crystal; method; result
ZnCl₂(010) [Pna2₁] covered by FeGa₃(001) [P4₂/mnm]; r2SCAN+rVV10 with HSE06 band edges; "band offset VBM(FeGa₃) − VBM(ZnCl₂) 4.14 eV; band offset CBM(FeGa₃) − CBM(ZnCl₂) -0.507 eV"
MoO₃(100) [Pnma] covered by BaF₂(111) [Fm-3m]; r2SCAN+rVV10 with HSE06 band edges; "band offset VBM(BaF₂) − VBM(MoO₃) 0.660 eV; band offset CBM(BaF₂) − CBM(MoO₃) 6.29 eV"
LiH(100) [Fm-3m] covered by RbCl(100) [Fm-3m]; r2SCAN+rVV10 with HSE06 band edges; "band offset VBM(RbCl) − VBM(LiH) -1.96 eV; band offset CBM(RbCl) − CBM(LiH) 0.365 eV"
MoTe₂(0001) [P6₃/mmc] covered by SrS(100) [Fm-3m]; r2SCAN+rVV10 with HSE06 band edges; "band offset VBM(SrS) − VBM(MoTe₂) -0.267 eV; band offset CBM(SrS) − CBM(MoTe₂) 1.94 eV"